Compound & Space group & Functional & Result \\
\hline
CuAg2PTe4 & I-4, no. 82 & HSE06 & calculated Eg (direct) 0.53 eV \\
Ga3LaCaOS6 & Cmm2, no. 35 & HSE06 & calculated Eg (direct) 3.73 eV; calculated band gap with SOC 3.63 eV \\
Ta2MgN4 & Cmcm, no. 63 & HSE06 & calculated Eg (direct) 1.86 eV; calculated band gap with SOC 1.29 eV \\
PtSi3P2 & P1, no. 1 & HSE06 & calculated Eg (direct) 1.70 eV \\
VScO3 & Pnma, no. 62 & HSE06 & calculated Eg (direct) 2.77 eV; ρ_calc 4.66 g cm⁻³; decomposition energy ΔEd (compound minus competing phases) 49 meV atom⁻¹ \\
ordered MgGeSb0.5P1.5 & C2, no. 5 & HSE06 & calculated Eg (direct) 1.62 eV; calculated band gap with SOC 1.58 eV; ρ_calc 3.53 g cm⁻³; decomposition energy ΔEd (compound minus competing phases) 70 meV atom⁻¹ \\
AlCuOS & P21/c, no. 14 & HSE06 & calculated Eg (direct) 2.35 eV \\
ordered LiGaTe0.5S1.5 & C2, no. 5 & HSE06 & calculated Eg (direct) 3.55 eV; calculated band gap with SOC 3.46 eV \\